Calculated properties

| Formula | Space group | Case | Functional | Result |
|---|---|---|---|---|
| 4H-SiC | P63mc | F on C's site next to a vacancy of Si, 4H polytype, charge -1, Cs symmetry, atom: the defect's F, with 3 Si as neighbours | RPBE at r2SCAN's lattice | Einstein frequency along the stiffest axis (all other atoms fixed) 285 cm^-1 |
| alpha-quartz silicon dioxide | - | N_O–Cu_i complex, charge +2, C1 symmetry, atom: the defect's N, with 2 Si and 1 Cu as neighbours | r2SCAN | Einstein frequency along the stiffest axis (all other atoms fixed) 904 cm^-1; middle principal Einstein frequency of the atom with the rest of the lattice held fixed 635 cm^-1; lowest principal Einstein frequency of the atom with the rest of the lattice held fixed 420 cm^-1 |
| beta-silicon nitride | - | N_i, charge -3, C3h symmetry, atom: the defect's N, with 3 Si as neighbours | r2SCAN | Einstein frequency along the stiffest axis (all other atoms fixed) 895 cm^-1; middle principal Einstein frequency of the atom with the rest of the lattice held fixed 894 cm^-1; lowest principal Einstein frequency of the atom with the rest of the lattice held fixed 426 cm^-1 |
| monoclinic HfO2 | P21/c | N on O's site, charge -1, at a 4-fold site of O, C1 symmetry, atom: the defect's N, with 4 Hf and 2 O as neighbours | RPBE at r2SCAN's lattice | Einstein frequency along the stiffest axis (all other atoms fixed) 680 cm^-1 |
| diamond cubic silicon | Fd-3m | B_Si–V_Si complex, charge +1, C3v symmetry, atom: the defect's B, with 3 Si as neighbours | r2SCAN | Einstein frequency along the stiffest axis (all other atoms fixed) 624 cm^-1; middle principal Einstein frequency of the atom with the rest of the lattice held fixed 624 cm^-1; lowest principal Einstein frequency of the atom with the rest of the lattice held fixed 368 cm^-1 |